Simulation summary

* YMoGe in P4/nmm, in the YTaGe lattice: r²SCAN DOS within ~0.2 eV of EF 0.723 states/eV per atom, spin polarization P close to the Fermi level -40.29 %, maximum site-projected spin moment 0.193 Bohr magnetons
* Mg2PdZn in Immm: HISS computed energy band gap 0.0 eV
* Rb3K3OSe2 in Fmm2, in the Rb3K3OTe2 lattice: PBEsol (remark: doubtful) average electronic part of the relative permittivity 4.258, mean long-wavelength refractive index 2.063
* SrMgPdGe2 in I-4m2: PET-MAD-S 1.6 (machine-learned potential) formation energy per atom -0.6 eV per atom
* YNi3Zn2 in Cmmm: PBEsol volume 14 Å³ per atom
* ScRuGa in Imma: r2SCAN+SOC volume 16 Å³ per atom
* ordered PtCd0.5Zn0.5 in Pmmm, in the Pt2AgZn lattice: r²SCAN e-ph coupling constant 0.165, electron MFP at 300 K 33.33 nm
* Co2MnIn in Fm-3m: HSE06 (remark: doubtful) formation energy per atom -0.2 eV per atom
* ordered TaTe0.25Se1.75 in P3m1: HSEsol computed energy band gap 0.0 eV
* ordered Ge0.25Si0.75 in Cmcm, biaxially strained by -0.75% in the (001) plane: r²SCAN strain energy 1.618 meV atom⁻¹, mean in-plane stress (negative in compression) -1.601 GPa
* ScZrBi in I4/mmm: AM05 DOS within ~0.2 eV of EF 0.995 states/eV per atom
* Gd2MnCo2 in Immm: MACE-MPA-0 (machine-learned potential) (remark: not the ground state) volume 19 Å³ per atom
* CuSn2 in Pnnm: LDA computed energy band gap 0.0 eV
* LiAgAlGaS4 in I-4: LAK hole effective mass (harmonic mean over directions) 1.358 m0, mixing enthalpy with respect to I-42m LiAgAl2S4 and I-42m LiAgGa2S4 0.460 meV atom⁻¹
* MgLaCuP2 in P3m1, biaxially strained by -1.6% in the (11-20) plane: HSE06 volume 20 Å³ per atom
* BeZn4S4Te in R3m, uniaxially strained by -3.6% along [11-20], zero transverse strain: PBEsol (remark: without LO-TO splitting) top zone-centre optical mode 598 cm-1